First-principles data

## MnZn₂P₂O₉ in I4cm, no. 108
PBE+U results
mean atomic volume: 13.5 A^3/atom

## ordered TiS₁.₅Se₀.₅ in P3m1, no. 156
PBE+D3(BJ) results
formation energy: -1.21 eV/atom